Computed values

Ag in place of one Ru atom in the top plane of the stepped Ru(10-15) surface
functional: RPBE on rescaled rev-vdW-DF2 geometries
remark: the same calculation in rev-vdW-DF2 missed its lab check on pure metals
substitution energy (Ag taken from solid Ag, Ru returned to solid Ru): -0.29 eV
segregation energy (from the like site 3.9 Å deep, negative if this site is favored): -2.04 eV

adsorbate-free Si(100) with buckled Si-Si dimers in a p(2×2) arrangement, C atom (bonded to 3 H and Ga; one of 3 alike) of intact adsorbed GaMe3, coverage 0.85 per nm²
functional: PBEsol ΔSCF on r2SCAN+rVV10 geometries
remark: not checked against measurements; at best metastable, as a reacted form is lower
core-level C 1s binding-energy shift (relative to C bonded to 3 H and Ga in gaseous GaMe3): -2.24 eV

the reaction MoF6* → MoF5* + F* on Si-terminated tetragonal MoSi2(112) precovered with 9.7 F per nm², 1.24 nm² cell
functional: RPBE//rev-vdW-DF2
remark: this method puts whole depositions too far uphill; the surface itself rearranges; the layer rearranges into a higher form than its reference, and a lower one may exist; an adsorbed state may be short-lived; it may split as it lands; may include a further rebuilding of the surface
reaction energy (each species adsorbed separately): 1.12 eV

InGaZnO4 in P2/m, N interstitial (N(i)), with its cations ordered, in the lowest form on its migration path
functional: HSE06
remark: a rival form or path lies close; not checked against measurements
lowest principal value of the elastic dipole (positive if it expands the crystal) (charge -1, Fermi level at the valence band top): 4.3 eV
middle principal value of the elastic dipole (positive if it expands the crystal) (charge -1, Fermi level at the valence band top): 13.2 eV
highest principal value of the elastic dipole (positive if it expands the crystal) (charge -1, Fermi level at the valence band top): 23.0 eV